O vacancy near the Al2O3/In-terminated InP(001) interface, 0.1 Å into the amorphous Al2O3 from interface 1, the upper cation-terminated (001) face of InP against Al2O3, total charge 0, reaction: the O vacancy + H2 → 2 H on its cations by r2SCAN meta-GGA (remark: one path at one site in one model; the products have a lower arrangement; not checked against measurements) -> energy of the final state relative to the neutral site alone and H2 in the gas 0.62 eV
S-substituted 2H-WSe2 (P63/mmc, 2.08% of Se replaced, N_S = 6.7×10²⁰ cm⁻³), layered bulk crystal, periodic neutral dopants, pristine r2SCAN+rVV10 cell, no SOC by TASK on r²SCAN+rVV10 geometries (remark: not checked against measurements) -> shift of the valence band edge on doping (aligned at the host's cores) 0.007 eV, spectral weight kept by the valence band edge 100 %, share of the valence band edge on S 0.7 %, shift of the conduction band edge on doping (aligned at the host's cores) 0.007 eV, spectral weight kept by the conduction band edge 99 %, share of the conduction band edge on S 0.4 %
diffusion of the interstitial F along the Σ3 (112)[1-10] symmetric tilt grain boundary in CsCl-type IrAl by RPBE (remark: not checked against measurements) -> migration barrier (along [1-10]) 1.48 eV, migration barrier (along [11-1]) 1.82 eV, migration barrier in the easiest direction minus the bulk's 1.08 eV, migration barrier in the easiest direction minus the bulk's, plus the segregation energy -0.87 eV
β-Si3N4, bismuth-for-silicon substitution, charge -2, spin 1/2, about Cs symmetry, nucleus: Si with 4 N at 1.67 to 1.78 Å, 3.46 Å from the atom with the most spin, mean of 2 alike by HSE06 hybrid DFT (remark: the isotropic part lacks core polarization) -> isotropic ²⁹Si hyperfine coupling a 1.71 MHz, axial ²⁹Si hyperfine coupling b (A∥ = a + 2b) -1.19 MHz
the aqueous cleavage of the Si-C bond of SiF3-CH2Si(OH)3 (a cluster model of SiC or SiCO) by F⁻, 3 further explicit waters, etchant at 1 mol/L, associative path by ωB97M-V/SMD//B3LYP-D4 (remark: this method missed its lab check; the change with temperature is unreliable) -> Gibbs energy barrier at 80 °C (largest rise from the reactants or any minimum reached first, even off the path) 121.9 kJ/mol, log10 of the Eyring rate per bond in s⁻¹ (80 °C, 1 mol/L of etchant) -5.2
SiF(NH2)3 + NH3 → Si(NH2)4 + HF (gas-phase protonolysis) by transition-state theory with Eckart tunneling on PBE0-D3(BJ)//ωB97X-D3(BJ) (remark: the same calculation in ωB97M-V missed its lab check on rates; part of the path wasn't followed, so the barrier may be higher) -> log10 of the rate constant in cm³ molecule⁻¹ s⁻¹ (100 °C, high-pressure limit) -27.2, log10 of the rate constant in cm³ molecule⁻¹ s⁻¹ (200 °C, high-pressure limit) -24.5, log10 of the rate constant in cm³ molecule⁻¹ s⁻¹ (300 °C, high-pressure limit) -22.7, log10 of the rate constant in cm³ molecule⁻¹ s⁻¹ (400 °C, high-pressure limit) -21.4
CH3OH(ads) → CH3O(ads) + H(ads) on Mo(321) at a F precoverage of 10.8 nm⁻², lateral cell area: 1.11 nm² by harmonic transition-state theory on r²SCAN+rVV10//rev-vdW-DF2 (remark: the same calculation in rev-vdW-DF2 missed its lab check on clean surfaces' barriers) -> log10 of the forward rate constant in s⁻¹ (200 °C) 9.2, log10 of the forward rate constant in s⁻¹ (300 °C) 10.0, log10 of the forward rate constant in s⁻¹ (400 °C) 10.5, log10 of the backward rate constant in s⁻¹ (300 °C, per site at unit coverages) 0.5
interstitial B near the interface of HfO2/SiO2 on Si(001) (model 2), 0.0 Å into the amorphous SiO2 from interface 3, the second interface of SiO2 with HfO2, bonded to 2 O at charge +3, bonded to 2 Hf + 1 O at charge -1, Fermi level at the VBM of Si, against α-rhombohedral B by r2SCAN meta-GGA (remark: one site in one model; not converged with the cell's size; its depth differs with its charge; not checked against measurements) -> formation energy (charge +2) 2.21 eV
amorphous oxide of In and Ga in the atomic ratio 2:1, O atom (bonded to 3 Ga; 3.67 Å from the defect) at interstitial H (charge +1; as a hydroxyl; nearest metals In at 2.4 Å, In at 2.4 Å, In at 3.0 Å, Ga at 3.1 Å and Ga at 3.1 Å) by HSE06 on r²SCAN geometries (remark: such values missed their lab check; a learned potential made the glass) -> quadrupole coupling C_Q of ¹⁷O 5.09 MHz
Zr2Al2O7 in the amorphous state, reaction Zr-O + HBr → Zr-Br + H-O of one molecule with one Zr-O bond, at a representative 2.19 Å Zr–O bond, with the attacked Zr coordinated by 7 O, and the leaving O by 1 Al and 3 Zr at 101°, 105° and 114° to that bond by r²SCAN+rVV10 (remark: this method missed its lab check on reaction energies; a learned potential made the glass; other bonds change too; the search is unsure in glasses with a metal; the attacked bond doesn't fully break) -> reaction energy (from the free gas and the empty glass, negative if favourable) 3.40 eV
cubic BAs in F-43m, yttrium-for-boron substitution, q = +2, Y relaxed off-site, no electron–phonon scattering, defect density 1e20 cm⁻³ by HSE06 (partly with r²SCAN force constants) + T-matrix and Boltzmann transport (remark: the same calculation in r2SCAN missed its lab check on dopants that give free carriers; rough, as its electronic state depends on the k-points; the force constants are rough) -> mean phonon-defect scattering rate from the mass change alone (1.5 THz) 0.28 ns⁻¹, mean phonon-defect scattering rate from the mass change alone (2 THz) 1.0 ns⁻¹, mean phonon-defect scattering rate from the mass change alone (3 THz) 11 ns⁻¹, mean phonon-defect scattering rate from the mass change alone (4 THz) 76 ns⁻¹, mean phonon-defect scattering rate from the mass change alone (6 THz) 30 ns⁻¹, mean phonon-defect scattering rate from the mass change alone (8 THz) 25 ns⁻¹
4H-SiC in P63mc, complex of a gallium-for-silicon substitution and a boron-for-silicon substitution, lowest-energy configuration for each charge state by HSE06 hybrid DFT (remark: the pair may not be bound; not checked against measurements) -> relaxation volume (charge -2, Fermi level at the valence band top) -1.4 Å³, relaxation volume (charge -2, Fermi level at the conduction band bottom) -2.2 Å³, slope of the formation energy with tensile biaxial strain in the (001) plane (charge -2, Fermi level at the valence band top) 103 meV/%, slope of the formation energy with tensile strain under uniaxial stress along [100] (charge -2, Fermi level at the valence band top, minimum over orientations) 35 meV/%, slope of the formation energy with tensile strain under uniaxial stress along [100] (charge -2, Fermi level at the valence band top, maximum over orientations) 46 meV/%
amorphous In-Ga-Zn oxide (In:Ga:Zn = 3:2:1), Zn atom (bonded to 5 O at 2.02 to 2.21 Å), defect-free, quenched sample 5 by r²SCAN with semicore states (remark: such values missed their lab check; a learned potential made the glass) -> quadrupole coupling C_Q of ⁶⁷Zn 21.4 MHz
MoF5* + Si* ⟶ MoF4* + SiF* on the mixed Mo-Si termination of tetragonal MoSi2(110) by r²SCAN+rVV10//rev-vdW-DF2 (remark: the same calculation in rev-vdW-DF2 missed its lab check; a much lower path may exist) -> activation barrier from the separately adsorbed reactants 1.33 eV
amorphous In2O3, In atom (neighbours O at 2.07, 2.08, 2.12, 2.17 and 2.21 Å; nearest metal In at 3.12 Å; 2.23 Å from the defect) at an O vacancy (charge +2; the missing O was bonded to 3 In; nearest metals In at 2.0 Å, In at 2.1 Å, In at 2.2 Å, In at 3.4 Å and In at 3.6 Å) by r²SCAN ΔSCF (remark: not checked against measurements; a learned potential made the glass; without the cell's charged background, about 0.2 eV higher per unit of positive charge) -> core-level In 3d binding-energy shift (relative to its element's mean in the defect-free film) 0.06 eV
reaction Co(iPr-amd)2(g) + CH3CH2OH(g) → Co(s) + 2 HiPr-amd(g) + CH3CHO(g), HiPr-amd: N,N'-diisopropylacetamidine, iPr-amd: N,N'-diisopropylacetamidinate by ωB97M-V with measured sublimation enthalpies (remark: this method missed its lab check) -> reaction enthalpy at 298 K -0.50 eV
transition state of the gas-phase ligand exchange Ni(dmap)2 + Si2H6 → NiH(dmap) + CH3N(CH3)CH2CH(CH3)OSiH2SiH3, triplet path, step 1 of 2; dmap: 1-dimethylamino-2-propoxide by ωB97X-D3(BJ) -> Si-O distance (bond that the reaction forms) 2.43 Å, Si-O Mayer bond order (bond that the reaction forms) 0.16
monoclinic HfO2, complex of a sulfur-for-oxygen substitution and a lutetium-for-hafnium substitution, charge -1, on the O site with 3 Hf at 2.04 to 2.14 Å, atom: Lu with 6 O at 2.14 to 2.33 Å and 1 S at 2.63 Å, part of the defect by PBEsol ΔSCF on r²SCAN geometries (remark: such values missed their lab check, which had only other elements) -> core-level Lu 4d binding-energy shift (relative to Lu on Hf's site at charge -1) 0.11 eV
Hf0.75Zr0.25O2 (polar orthorhombic Pca2₁) doped with Ca on 3.12% of the cation sublattice and charge-balanced by vacancies on 1.56% of O sites, unstressed, one Hf23Zr8CaO63 SQS, uniform polarization inversion, SA-type oxygen displacement across the cation planes, Pbcm structure on the path by DFT (PBEsol) (remark: not checked against measurements) -> switching barrier 158.3 meV per formula unit, energy of the reversed state relative to the start, with the dopants left in place -1.2 meV per formula unit, spontaneous polarization (half the charge switched along c) 65.9 μC/cm²
aqueous-phase Si–Si bond scission by water (aided by NH3) in the Si(SiH3)3-SiH3 cluster model of Si, 3 added explicit waters, c(etchant) = 1 mol/L, along the associative path by r²SCAN-D4/SMD//B3LYP-D4 (remark: this method missed its lab check; the change with temperature is unreliable) -> log10 of the Eyring rate per bond in s⁻¹ (80 °C, 1 mol/L of etchant) -4.5
Si0.5Ge0.5(100) surface with OH on the Si atom and H on the Ge atom of every dimer, on alternating sides of the dimer row, etch step (*GeH)(*Si)2Si(OH) + HF(g) + H2O(g) → (*Si)2SiF(OH) + *GeH2 + H2O(g) (HF breaking the Si-Ge dimer bond, with H2O as the proton's relay), initial d(Si–O) = 1.66 Å, d(Si–Si) = 2.35 and 2.36 Å, d(Si–Ge) = 2.47 Å at the reacting Si, 2.47 Å bond cleaved, 1.22 nm² supercell by HSE06-D3(BJ)//r²SCAN+rVV10 with a ωB97M-V cluster correction (remark: not checked against measurements; one random arrangement of the alloy) -> co-adsorption energy of both molecules before reaction (negative if bound) -1.13 eV, reaction energy (from the separated reactants to the separated products) -1.57 eV, reaction energy (from the separated reactants to the adsorbed products, before desorption) -1.86 eV, desorption energy of the gaseous product 0.29 eV
F at the coincidence interface of Cu(001) with TiN(001), most stable interstitial site, one solute atom per 0.83 nm², matched at 13:9 surface cells, rotated by 33.7°, TiN strained by 1.5% and 1.5% by r2SCAN meta-GGA (remark: not checked against measurements; an idealized interface, with no sites tried inside the TiN) -> segregation energy from a substitutional site in bulk Cu (negative if bound) -1.86 eV
Ru in P63/mmc, Ti-O pair (Ti on Ru's site and interstitial O), 96-site supercell, 1.83 Å apart, sharing no host neighbours, O beside 3 Ru by PBEsol on rescaled r²SCAN geometries (remark: not checked against measurements) -> binding energy (positive if they attract) 1.050 eV
antimonselite (Sb2Se3), cadmium-for-antimony substitution, Wyckoff position 4c, coordinated by 6 Se at an average distance of 2.95 Å by DD-RSH-CAM (remark: this method missed its lab check) -> transition level above valence band (+1/-1) 0.33 eV, transition level below conduction band (+1/-1) 1.05 eV